Computed values

We ran PBEsol on the (0001) face of Nb3Te4 (P63/m) (7.2 Å film) and found that its nearest-neighbor distance averaged over all atoms is 2.700 Å, its slab thickness d between the centres of the outermost atoms is 5.972 Å and its shortest interatomic distance d_min is 2.619 Å.
When the (110) face of Bi2CdSi (I-42d) (9.2 Å film) is calculated with r2SCAN, the nearest-neighbor distance averaged over all atoms is 2.717 Å, the slab thickness d between the centres of the outermost atoms is 8.111 Å and the shortest interatomic distance d_min is 2.587 Å.
When the (010) face of MgSb2 (P21/m) (10.1 Å film) is calculated with PBEsol, the nearest-neighbor distance averaged over all atoms is 2.857 Å, the slab thickness d between the centres of the outermost atoms is 8.380 Å and the shortest interatomic distance d_min is 2.772 Å.
When the (001) face of MgO3Ti (C2/m) (6.4 Å film) is calculated with r2SCAN, the nearest-neighbor distance averaged over all atoms is 1.908 Å, the slab thickness d between the centres of the outermost atoms is 4.230 Å and the shortest interatomic distance d_min is 1.792 Å.
We ran PBE on a (100) film of PtGe2 (about 12 Å thick, with Cu for the outermost Ge) and found that its nearest-neighbor distance averaged over all atoms is 2.441 Å, its thickness between the outermost atoms is 10.29 Å and its distance from a substituent to the closest unsubstituted atom of the slab is 2.361 Å.
We ran PBE on a (10-10) film of SZn (about 10 Å thick, with Se for the outermost S) and found that its nearest-neighbor distance averaged over all atoms is 2.345 Å, its thickness between the outermost atoms is 8.571 Å and its distance from a substituent to the closest unsubstituted atom of the slab is 2.344 Å.
When the (100) face of Ag3Sb (Pmmn) (7.4 Å film) is calculated with PBE, the nearest-neighbor distance averaged over all atoms is 2.935 Å, the slab thickness d between the centres of the outermost atoms is 5.292 Å and the shortest interatomic distance d_min is 2.857 Å.
We ran PBEsol on the (010) surface of In2Ga2P3Bi (Cm) (10.2 Å film) and found that its nearest-neighbor distance averaged over all atoms is 2.448 Å, its slab thickness d between the centres of the outermost atoms is 9.510 Å and its shortest interatomic distance d_min is 2.324 Å.
When the (10-11) face of O6TeY2 (R-3) (19.5 Å film) is calculated with PBEsol, the nearest-neighbor distance averaged over all atoms is 1.970 Å, the slab thickness d between the centres of the outermost atoms is 18.07 Å and the shortest interatomic distance d_min is 1.884 Å.
We ran r2SCAN on the (100) face of InN6Sc5 (C2/m) (4.8 Å film) and found that its nearest-neighbor distance averaged over all atoms is 2.208 Å, its slab thickness d between the centres of the outermost atoms is 3.155 Å and its shortest interatomic distance d_min is 2.195 Å.
When the (10-10) face of BiLi5 (R32) (9.1 Å film) is calculated with PBE, the nearest-neighbor distance averaged over all atoms is 2.813 Å, the slab thickness d between the centres of the outermost atoms is 8.524 Å and the shortest interatomic distance d_min is 2.562 Å.
We ran r2SCAN on the (11-20) surface of MgZnO2 (P3m1) (8.2 Å film) and found that its nearest-neighbor distance averaged over all atoms is 1.920 Å, its slab thickness d between the centres of the outermost atoms is 6.534 Å and its shortest interatomic distance d_min is 1.864 Å.
When a (001) film of FeSb2 (about 8 Å thick, with Co for the outermost Fe) is calculated with PBE, the nearest-neighbor distance averaged over all atoms is 2.497 Å, the thickness between the outermost atoms is 6.488 Å and the distance from a substituent to the closest unsubstituted atom of the slab is 2.444 Å.
We ran PBEsol on the (11-20) face of AlBNSb (R3m) (8.5 Å film) and found that its nearest-neighbor distance averaged over all atoms is 1.785 Å, its slab thickness d between the centres of the outermost atoms is 7.824 Å and its shortest interatomic distance d_min is 1.413 Å.
We ran PBE on the (100) face of MoTa (Cmmm) (6.5 Å film) and found that its nearest-neighbor distance averaged over all atoms is 2.651 Å, its slab thickness d between the centres of the outermost atoms is 4.716 Å and its shortest interatomic distance d_min is 2.633 Å.
We ran r²SCAN+D3(BJ) on a sheet of S2Se4Sn3 (C2/m) (1 layer) and found that its nearest-neighbor distance averaged over all atoms is 2.641 Å, its thickness between the outermost atoms is 3.207 Å, its a is 3.769 Å and its lattice parameter b is 19.54 Å.